{"formula": "SiO2(101) (α-cristobalite, 4.9 single silanols/nm²)", "case": "band of the bend of OH bonded to Hf (mixed with the bend of OH bonded to Hf and Si; one mode per cell) at the reacting site after the step Hf-O-H* + SiCl4 → Hf-O-SiCl3* + HCl (earlier: HfCl4 binds at O-H and loses Cl as HCl, then H2O replaces the grafted group's Cl with OH, releasing HCl (three times)), 1.6 nm² cell", "xc": "rev-vdW-DF2", "remark": "such values missed their lab check in r2SCAN+rVV10; the product may have lower forms; less sure, as it couples to atoms that were held", "harmonic wavenumber [cm-1]": 501}